r2SCAN run on Ta3Mn8Zn (P3m1) finished: electrons per atom (filled shells, Ta 5d) = 4.2, band centre from the Fermi level (filled shells, Ta 5d) = -2.23 eV, electrons per atom (filled shells, Mn 3d) = 5.8, band centre from the Fermi level (filled shells, Mn 3d) = -2.69 eV, electrons per atom (filled shells, Zn 3d) = 9.9, band centre from the Fermi level (filled shells, Zn 3d) = -7.11 eV